Computed values

lutetium digermanate in C2/m, monoclinic was studied in MACE-MPA-0 (machine-learned potential), where its Hill-averaged shear modulus G_H equals 53.29 GPa, its E_VRH equals 142.1 GPa, its Voigt-Reuss-Hill Poisson ratio ν_VRH equals 0.333, its v_L (polycrystal) equals 5.642 km s⁻¹, its transverse elastic wave velocity in the polycrystal equals 2.824 km s⁻¹ and its Debye temperature from elastic constants equals 394.0 K.

dititanium nitride in P-31m, trigonal was studied in MACE-MPA-0 (machine-learned potential), where its Hill-averaged shear modulus G_H equals 106.4 GPa, its E_VRH equals 270.1 GPa, its C11 equals 348.4 GPa, its C12 equals 115.7 GPa, its C13 equals 113.6 GPa and its C33 equals 370.0 GPa.

Within PET-OMat-S (machine-learned potential), MgNi4P2 in R-3m is found to have a Hill-averaged shear modulus G_H of 34.84 GPa, an E_VRH of 94.90 GPa, a C11 of 238.6 GPa, a C12 of 123.8 GPa, a C13 of 81.49 GPa and a C33 of 105.2 GPa.

KNa2Au3As2 in R-3m was studied in PET-OMAD-S+D3(BJ) (machine-learned potential), where its Hill-averaged shear modulus G_H equals 18.28 GPa, its E_VRH equals 47.79 GPa, its C11 equals 66.71 GPa, its C12 equals 30.78 GPa, its C13 equals 26.29 GPa and its C33 equals 71.32 GPa.

Within SG4, PbSe4Sn3 in Cmmm, orthorhombic is found to have a Hill-averaged shear modulus G_H of 30.70 GPa, an E_VRH of 77.88 GPa, a Voigt-Reuss-Hill Poisson ratio ν_VRH of 0.269, a v_L (polycrystal) of 3.753 km s⁻¹, a transverse elastic wave velocity in the polycrystal of 2.111 km s⁻¹ and a Debye temperature from elastic constants of 234.6 K.

Within SevenNet-l3i5 (machine-learned potential), YTaN2O in Pnma is found to have a Hill-averaged shear modulus G_H of 105.3 GPa, an E_VRH of 271.0 GPa, a Voigt-Reuss-Hill Poisson ratio ν_VRH of 0.286, a v_L (polycrystal) of 6.504 km s⁻¹, a transverse elastic wave velocity in the polycrystal of 3.558 km s⁻¹ and a Debye temperature from elastic constants of 508.6 K.

Within r²SCAN, Ag2GeHgS2Te2 in C2, monoclinic is found to have a Hill-averaged shear modulus G_H of 14.27 GPa, an E_VRH of 38.55 GPa, a Voigt-Reuss-Hill Poisson ratio ν_VRH of 0.351, a v_L (polycrystal) of 3.165 km s⁻¹, a transverse elastic wave velocity in the polycrystal of 1.518 km s⁻¹ and a Debye temperature from elastic constants of 169.2 K.

NbMoPt4 in Pmmm was studied in PET-OMat-S (machine-learned potential), where its Hill-averaged shear modulus G_H equals 114.3 GPa, its E_VRH equals 296.5 GPa, its Voigt-Reuss-Hill Poisson ratio ν_VRH equals 0.297, its v_L (polycrystal) equals 4.819 km s⁻¹, its transverse elastic wave velocity in the polycrystal equals 2.591 km s⁻¹ and its Debye temperature from elastic constants equals 343.6 K.

CuSbTe in Pnma, orthorhombic was studied in r²SCAN, where its Hill-averaged shear modulus G_H equals 22.65 GPa, its E_VRH equals 59.24 GPa, its Voigt-Reuss-Hill Poisson ratio ν_VRH equals 0.307, its v_L (polycrystal) equals 3.659 km s⁻¹, its transverse elastic wave velocity in the polycrystal equals 1.929 km s⁻¹ and its Debye temperature from elastic constants equals 210.3 K.

S4Sb6Se2Te3 in Cm, monoclinic was studied in PET-MAD-S 1.6+D3(BJ) (machine-learned potential), where its Hill-averaged shear modulus G_H equals 17.46 GPa, its E_VRH equals 43.81 GPa and its Voigt-Reuss-Hill Poisson ratio ν_VRH equals 0.255.

Within PET-MAD-S 1.6 (machine-learned potential), Pd3Rh3ScY5 in Imm2, orthorhombic is found to have a Hill-averaged shear modulus G_H of 33.96 GPa, an E_VRH of 90.91 GPa, a largest normal-mode wavenumber at the simulation cell's Brillouin-zone center of 206.7 cm^-1, an energy of mixing ΔE_mix (reference states: Sc2RhPd and Y2RhPd, both in space group Fm-3m) of 14.51 meV atom⁻¹, a Voigt-Reuss-Hill Poisson ratio ν_VRH of 0.339 and a v_L (polycrystal) of 4.253 km s⁻¹.

Within SevenNet-l3i5+D3(BJ) (machine-learned potential), HfO10Sc4Ti in Amm2, orthorhombic is found to have a Hill-averaged shear modulus G_H of 59.01 GPa, an E_VRH of 158.3 GPa, a largest normal-mode wavenumber at the simulation cell's Brillouin-zone center of 741.3 cm^-1, an energy of mixing ΔE_mix (reference states: Sc2TiO5 and Sc2HfO5, both in space group Cmcm) of 1.720 meV atom⁻¹, a Voigt-Reuss-Hill Poisson ratio ν_VRH of 0.341 and a v_L (polycrystal) of 7.372 km s⁻¹.